Formula	Space group	Functional	Remark	Formation energy per atom [eV per atom]
SrAu$_2$GeO$_4$	No. 23	SevenNet-l3i5 (machine-learned potential)	-	-1.23
La$_2$CdZnSb$_2$O$_2$	No. 115	PBEsol	-	-1.77
BeZnSi$_2$As$_4$	No. 5	MACE-MPA-0 (machine-learned potential)	-	-0.19
Be2AlGaSi2N6	P1	r²SCAN+D3(BJ)	doubtful: it includes the strain energy of another functional's geometry	-1.28
hafnium tantalum silicide HfTaSi	No. 189	optPBE-vdW	-	-0.55
Au3AgIn3Sb2	C2221	HSE06	-	-0.12
Au-Ag-Sn-Bi compound AuAg$_2$SnBi	No. 156	WC	-	0.13
cobalt digermanide	No. 64	r2SCAN	-	-0.02
scandium vanadium oxide Sc$_3$VO$_6$	No. 146	SCAN	doubtful: it includes the strain energy of another functional's geometry	-3.56
Hg-Cu compound HgCu$_7$	No. 225	MACE-MPA-0 (machine-learned potential)	-	0.10
Ta-Sn compound TaSn$_2$	No. 70	optB88-vdW	doubtful: it includes the strain energy of another functional's geometry	-0.01
W-Fe compound WFe$_4$	No. 87	r²SCAN+rVV10	doubtful	0.59